Q: What does LC-ωPBE-D3(BJ)/SMD//B3LYP-D4 give for the rupture of the Ge–N bond of GeF3-NHGe(OH)3 (a molecular model of the oxidised surface of germanium nitride) by the HF2⁻ anion in water (extra explicit waters: 3, etchant: 1 M, mechanism: associative, path: alternative to the lowest found) (remark: this method missed its lab check; rough, as a constrained structure stands in for a saddle)?
A: The maximum Gibbs energy rise from the reactants or any minimum to a later transition state at 25 °C is 51.0 kJ/mol.

Q: What does BEEF-vdW on rev-vdW-DF2 geometries give for an ordered monolayer of the amine C10H6F17N (R-NH2 → RNH2*, R = 1H,1H,2H,2H-perfluorodecyl) on bare tetragonal SrTiO3(001), SrO-ended (1.65 molecules per nm², 1 per cell) (remark: this kind of calculation missed its lab check; such changes were mostly too negative)?
A: The coating-induced work function change Δφ from the vacuum level shift under flat-band conditions is 0.08 eV.

Task: estimate the HSE result for Pd(Zr) in baddeleyite (zirconium dioxide) (charge +2, spin 1, about C1 symmetry, nucleus: O with 4 Zr at 2.16 to 2.33 Å, 3.99 Å from the atom with the most spin) (remark: a lower, rearranged state exists).
Answer: ¹⁷O HFC principal value A_ii (lowest in magnitude) -0.59 MHz, ¹⁷O HFC principal value A_ii (second largest in magnitude) -0.80 MHz, ¹⁷O A-tensor eigenvalue of largest magnitude -8.18 MHz and core-polarization contribution to the ¹⁷O isotropic hyperfine coupling constant 1.90 MHz

Q: What does r²SCAN give for V(Si)-P(Si) in 4H-silicon carbide (4H polytype, charge -1, Cs symmetry, local vibrational mode: the highest of 2, mainly a stretch of C-P)?
A: The isotopic shift Δω in the harmonic approximation (¹³C relative to ¹²C at a site 1.70 Å from the P of the defect) is -29.0 1/cm.

Q: What does r²SCAN+rVV10 give for the band of the bend of OH bonded to two Hf (the highest in wavenumber of 6 such; one mode per cell) at the reacting site after the step O-H* + TaCl5 → O-TaCl4* + HCl on (-111) facet of monoclinic HfO2 hydroxylated to 2.3 terminal and 2.3 bridging OH sites per nm² (in-plane cell area of 1.3 nm²) (remark: such values missed their lab check in r2SCAN+rVV10; the product may have lower forms)?
A: The harmonic normal-mode frequency is 1091 1/cm and the ν̃_harm with H replaced by ²H is 790 1/cm.

Task: estimate the r²SCAN with HSE06 band edges result for Sn on Mg's site in MgZn7Se8 [F-43m] (an ordered alloy) (remark: a further charge may be stable).
Answer: highest stable defect charge state 2 e and lower limit of the stable charge states 0.00 e

Q: What does r²SCAN+rVV10 give for a P4mm PbTiO3(001) slab between two RuO2-terminated SrRuO3(001) electrodes held at the same potential (PbO-terminated, 17 cation planes, SrRuO3 cubic perovskite electrodes strained to the film, abrupt single domain, full Ca substitution in the top terminal plane, P toward the bottom interface, planes numbered from the top) (remark: not checked against measurements)?
A: The electronic density of states D(E_F) in cation layer 1 is 0.015 per eV per cation, the electronic density of states D(E_F) in cation layer 2 is 0.017 per eV per cation, the electronic density of states D(E_F) in cation layer 3 is 0.0027 per eV per cation, the electronic density of states D(E_F) in cation layer 4 is 0.00039 per eV per cation, the electronic density of states D(E_F) in cation layer 5 is 8.3e-05 per eV per cation and the electronic density of states D(E_F) in cation layer 6 is 1.4e-05 per eV per cation.

Q: What does HSE give for Be(Ga) in GaAs (gallium arsenide) (minimum-energy configuration at every charge state)?
A: The formation energy change ΔE_form at the VBM for defect charge -1 and a -1.5% hydrostatic change in cell volume is -92 meV, the formation energy change ΔE_form at the VBM for defect charge -1 and a +1.5% hydrostatic change in cell volume is 86 meV, the formation energy at -2% (001) biaxial strain relative to the unstrained crystal, charge state -1, Fermi level at the valence band maximum is -225 meV, the formation energy at +2% (001) biaxial strain relative to the unstrained crystal, charge state -1, Fermi level at the valence band maximum is -8 meV, the change in defect formation energy at -1% strain under uniaxial stress along [110], charge state -1, Fermi level at the VBM is -94 meV and the change in defect formation energy at +1% strain under uniaxial stress along [110], charge state -1, Fermi level at the VBM is -1 meV.